bare Co(0001), reaction NMe2* → NMe* + CH3* (ligand's decomposition on a metal; following HNMe2 → NMe2* + H), 0.84 nm² cell
functional: RPBE//r²SCAN+rVV10
remark: not checked against measurements
reaction energy: -0.27 eV
reaction energy (to the product, at the best site found): -0.48 eV

Re_i in amorphous Ru₅₀Zr₅₀, optimized from starting points in the largest free-volume pockets, avg. over sites
functional: r2SCAN
remark: a learned potential made the glass
Bader charge of Re (at rest): -1.18 e
Bader volume of Re (at rest): 22.7 Å³
magnetic moment of Re (at rest): 0 μB
distance from Re to its nearest atom (at rest): 2.49 Å